{"formula": "NbIr2Fe", "sg": "Cmcm", "xc": "r2SCAN", "density of states within about 0.2 eV of the Fermi energy [states/eV per atom]": 0.988, "DOS spin polarization near EF [%]": -22.08, "maximum local spin moment [μ_B]": 2.236}
{"formula": "tetragonal CS2", "sg": "P42/mnm", "case": "ε_biax = +2.25% in the (001) plane, all other strains zero", "xc": "rVV10", "strain energy per atom [meV per atom]": 0.900, "direction-averaged in-plane stress σip (positive for tension) [GPa]": 0.303}
{"formula": "orthorhombic Sr4Ag3Sn", "sg": "Pmm2", "case": "ε_biax = +3% in the (001) plane, all other strains zero", "xc": "r2SCAN", "average nearest-neighbor distance [Å]": 3.162, "distance from tin to the closest atom in its first coordination shell [Å]": 2.983, "d_max from Sn to its first coordination shell [Å]": 2.983}
{"formula": "monoclinic Zr5NbC5", "sg": "C2/m", "case": "under uniaxial strain of +0.75% in the [001] direction", "xc": "HSE06", "density of states within about 0.4 eV of the Fermi energy [states/eV per atom]": 0.257, "strain energy per atom [meV per atom]": 0.915, "uniaxial normal stress (compression negative) [GPa]": 2.862}
{"formula": "rhombohedral InGa6N7", "sg": "R3m", "case": "-1.5% uniaxial deformation along [1-100], cell otherwise fixed", "xc": "r2SCAN", "effective mass of electrons [m_e]": 0.16}
{"formula": "monoclinic GaBr2I", "sg": "C2/m", "case": "at p = 6 GPa", "xc": "HSE06+D3(BJ)", "calculated minimum direct band gap [eV]": 3.662}
{"formula": "tetragonal Ca5Au4Al", "sg": "P4/mmm", "xc": "SevenNet-0 (machine-learned potential)", "remark": "without LO-TO splitting", "highest Γ-point phonon frequency [cm-1]": 185}
{"formula": "orthorhombic Sb2O2Se", "sg": "Immm", "xc": "r2SCAN", "d_max from Se to its first coordination shell [Å]": 2.872}
{"formula": "trigonal GeSnS2Te2", "sg": "P-3m1", "xc": "r2SCAN+D3(BJ)", "density ρ [g/cc]": 5.466, "average nearest-neighbor distance [Å]": 2.683, "unit cell dimension a [Å]": 3.750, "cell length c [Å]": 12.74, "⟨dNN⟩ (Ge site, 6-fold coordination) [Å]": 2.766}
{"formula": "monoclinic ordered Ga0.4Al0.6N", "sg": "C2/m", "xc": "LDA", "remark": "doubtful: it includes the strain energy of another functional's geometry", "ΔHf [eV per atom]": -1.29}
{"formula": "BaMnAs", "sg": "P4/nmm", "xc": "rev-vdW-DF2", "ΔHf [eV per atom]": -0.55}
{"formula": "rhombohedral InGaSSe", "sg": "R3m", "xc": "r2SCAN+D3(BJ)", "atomic volume [A^3/atom]": 25.3}
{"formula": "orthorhombic PtHg4Cu3", "sg": "Pmmm", "xc": "PBEsol", "density of states within about 0.2 eV of the Fermi energy [states/eV per atom]": 0.286}
{"formula": "CsCl-type CoSi", "sg": "Pm-3m", "case": "-4.5% (001) biaxial strain", "xc": "r2SCAN", "density ρ [g/cc]": 7.023, "average nearest-neighbor distance [Å]": 2.380, "distance from cobalt to the closest atom in its first coordination shell [Å]": 2.380, "d_max from Co to its first coordination shell [Å]": 2.380, "strain along the (001) plane normal [%]": 7.027, "lab value": "unstrained CoSi (B20, P213): density 6.5 g/cm³"}
{"formula": "monoclinic CH3BCl5NSi", "sg": "P21/m", "xc": "r2SCAN+D3(BJ)", "ΔHf [eV per atom]": -0.93}
{"formula": "tetragonal Cu4AgAl5", "sg": "P4/mmm", "case": "under uniaxial strain of +2.4% in the [110] direction", "xc": "MVS", "density of states within about 0.2 eV of the Fermi energy [states/eV per atom]": 0.275}